{"compound": "Mn3Fe", "space_group": "Pmmm", "method": "r2SCAN meta-GGA", "shear modulus [GPa]": 55, "Young's modulus [GPa]": 136}
{"compound": "(10-12) trigonal Ca2ZnO3 surface", "space_group": "No. 164", "method": "r2SCAN meta-GGA", "ionisation energy [eV]": 4.37}
{"compound": "rhombohedral Co4Ga3Ge", "space_group": "No. 146", "method": "r2SCAN+DMFT at 600 K with a fixed double counting", "remark": "with mostly assumed scattering", "κel (DMFT, PM phase, T = 600 K) [W/mK]": 12.5}
{"compound": "NdCrB4", "space_group": "Pbam", "method": "r2SCAN meta-GGA", "mean atomic volume [A^3/atom]": 10.5}
{"compound": "tetragonal GaSiO3", "space_group": "No. 88", "system": "temperature: 300", "method": "Boltzmann equation in PET-MAD, on a structure that the potential relaxed and DFT didn't", "ratio of coherences' conductivity κC to total lattice thermal conductivity at 300 K (Boltzmann equation, machine-learned force field) [%]": 68.19, "MLIP-BTE ratio of four-phonon to total scattering for heat-conducting modes at T = 300 K [%]": 10.8, "thermal-conductivity-weighted median phonon mean free path at 300 K from the BTE with a machine-learning interatomic potential [nm]": 1.1, "300 K lattice thermal conductivity (LTC) along a from the Peierls–Boltzmann equation using a machine-learned potential [W/mK]": 0.92, "κL along b at 300 K (BTE, MLIP) [W/mK]": 0.92, "MLIP-based BTE lattice thermal conductivity along c at 300 K [W/mK]": 0.98}
{"compound": "tetragonal In2SnTe", "space_group": "No. 122", "method": "an independent-particle absorption spectrum (r2SCAN, shifted to HSE06's gap)", "calculated absorption onset offset E_onset − Eg [eV]": 0.10, "optical anisotropy Δn (589 nm)": 0.174, "589 nm refractive index": 4.01}
{"compound": "(100) cubic BiRhS surface", "space_group": "No. 198", "method": "r2SCAN+rVV10", "surface energy γ [J m-2]": 1.12}
{"compound": "InSbTe3", "space_group": "R3m", "method": "G₀W₀@r2SCAN", "Nv*K* (holes, G_0W_0)": 3.0, "G0W0 hole effective mass along the lightest direction [mₑ]": 0.26, "G0W0 hole effective mass along the heaviest direction [mₑ]": 0.31, "assured hole Fermi-surface complexity factor Nv*K* at the G₀W₀ level": 3.0, "assured m*_DOS,h (G₀W₀) [mₑ]": 0.58}